First-principles data

* CsReF4 in No. 140: HSE06 calculated band gap 3.32 eV
* Cs4PbO4 in No. 2: r²SCAN energy to give off O2 3.31 eV per molecule, mass that the first step gives off as O2 2.0 %
* alpha-Sr2CrO4 in No. 139: r2SCAN+rVV10 shear modulus 86 GPa, Young's modulus 217 GPa
* YbAl2Ge2 in P-3m1: r²SCAN energy of formation -0.50 eV per atom
* ThN2 (thorium dinitride) in No. 139: r²SCAN energy of formation -1.24 eV per atom
* MgMn3CrO8 in No. 8: r2SCAN+U density 4.31 g/cm³, energy above competing phases 42 meV/atom
* SrMnRuP2 in No. 123: r²SCAN density 5.29 g/cm³, energy above competing phases -4 meV/atom, cohesive energy 4.64 eV/atom, states at Fermi level 0.17 per eV per atom
* Ti2B2C in No. 166: r²SCAN net moment 0.00 μB per atom
* Lu2CuTiO6 in P21/c: HSE06 band gap by HSE06 3.22 eV
* LaNiAsO in P4/nmm: r²SCAN volume 17.4 Å³ per atom
* K3MnFeS4 in No. 1: HSE06 energy of formation -1.17 eV per atom
* Ba3P2Se8 in No. 164: G0W0 from r2SCAN (with r2SCAN's spin-orbit coupling added) calculated least direct gap by G0W0 with spin-orbit coupling 2.10 eV, calculated excess of the least direct gap over the band gap by G0W0 with spin-orbit coupling 0.01 eV
* ZrSnO4 in P2/c: HSE06 calculated least direct gap 5.42 eV
* Y3CHSe2 in No. 194: r²SCAN electronic permittivity by r2SCAN 10.04
* Ni4MnO5 in No. 15: r2SCAN+U energy of formation -1.38 eV per atom
* Ta4C3N in P63/mmc: r²SCAN density 14.46 g/cm³, energy above competing phases 64 meV/atom, cohesive energy 8.22 eV/atom, states at Fermi level 0.26 per eV per atom
* Li3Ni4P4 in No. 139: r²SCAN energy of formation -0.65 eV per atom
* LiThF5 in No. 19: r²SCAN volume 12.3 Å³ per atom
* alpha-SnSe in Pnma: HSE06 calculated band gap 0.36 eV [measured: band gap 0.9 eV (orthorhombic)]
* K4MgZnSi2 in C2/m: HSE06 calculated least direct gap 1.11 eV
* Cs2Zn3SnP4 in P42/mcm: PBE volume 26.2 Å³ per atom
* NiAu(CN)3 in No. 11: r²SCAN largest atomic moment 1.56 μB, magnetisation 0.00 T, lead of parallel spins over the best other order -17 meV per magnetic atom
* Cs2K3Cd5P5 in No. 38: HSE06 calculated least direct gap 0.96 eV
* Cs2OsF6 (cesium hexafluoroosmate(IV)) in No. 164: r2SCAN+rVV10 calculated band gap 0.76 eV
* LuAgSn in P63mc: PBE density 9.56 g/cm³, energy above competing phases -83 meV/atom, cohesive energy 3.79 eV/atom, states at Fermi level 0.16 per eV per atom
* Cl2·H2O in No. 4: r2SCAN+D4 energy of formation -0.68 eV per atom
* CoAsS in P213: HSE06 calculated least direct gap 2.09 eV
* K2MoO2S2 (potassium dioxodithiomolybdate) in No. 12: PBE density 2.57 g/cm³, energy above competing phases 14 meV/atom, cohesive energy 4.46 eV/atom
* UAu2Al2 in No. 129: r²SCAN density 11.43 g/cm³, energy above competing phases -56 meV/atom, cohesive energy 4.43 eV/atom, states at Fermi level 0.62 per eV per atom
* Li3TaS4 in No. 137: r²SCAN volume 21.8 Å³ per atom
* MgMnCl4 in No. 13, double counting: following, kelvin: 600: PBEsol+DMFT at 600 K, paramagnetic paramagnet's largest lasting local moment along one axis by DMFT 4.9 μB, largest instantaneous local moment along one axis by DMFT 4.88 μB
* HfTaCo2H6 in Amm2: r²SCAN largest atomic moment 1.03 μB, magnetisation 0.00 T, size of the spin polarisation at Fermi level 0.0 %, lead of parallel spins over the best other order -13 meV per magnetic atom